Computed values

[r2SCAN+rVV10] an O vacancy near the interface of amorphous SiO2 on amorphous InGaZnO4, 0.8 Å into the amorphous InGaZnO4 from interface 1, total charge 0, reaction: among the atoms of the O vacancy + H2, a step that breaks Ga-H, In-O, In-O, In-Si and O-H and forms Ga-H, In-O, In-O and Si-H (remark: one path at one site in one model; a more direct path may be much lower; not checked against measurements): Ea (forward) = 1.34 eV, reverse activation energy = 1.60 eV
[r2SCAN+rVV10] a Si dangling bond (backed by two Si and one O) near the interface of SiO2 on Si0.75Ge0.25(001) strained to Si, 0.7 Å into the Si0.75Ge0.25 from interface 2, total charge 0, reaction: Si• + HF → Si-F + H (remark: one path at one site in one model; the released atom ends up bonded, not free; not checked against measurements): Ea (forward) = 0.76 eV, reverse activation energy = 1.67 eV, EFS − EIS = -0.92 eV
[r2SCAN] SiO2 on a Si(001) substrate, Si dangling bond (backed by three Si, a model of the Pb1 centre) near the interface, 0.6 Å into the Si from interface 2, total charge 0, reaction: Si-H + HF → Si-F + H2 (remark: one path at one site in one model; not checked against measurements): Ea (forward) = 1.53 eV
[RPBE] a Si dangling bond (backed by three O) near the interface of SiO2 on the polar faces of 4H-SiC, 4.6 Å into the amorphous SiO2 from interface 1, the Si face, (0001), of 4H-SiC against SiO2, total charge 0, reaction: Si• + H2O → Si-OH + H (remark: one path at one site in one model; a higher saddle may be missing; more than one step, with one saddle converged; not checked against measurements): Ea (forward) = 0.38 eV, reverse activation energy = 0.59 eV